First-principles data

At the r2SCAN+rVV10 level, a single niobium atom on the (100) face of platinum (remark: the adatom is metastable, as it's lower once it enters or rearranges the surface) shows a distance to the closest Pt atom at the energetically most favorable site of 2.45 Å, an adsorption height at the most stable site, measured from the clean surface's topmost atom of 1.51 Å, an atoms-in-molecules (AIM) charge at the lowest-energy site of 1.48 e and a Hirshfeld spin moment (absolute value) of the adsorbed atom at its global-minimum adsorption site of 0.00 μB.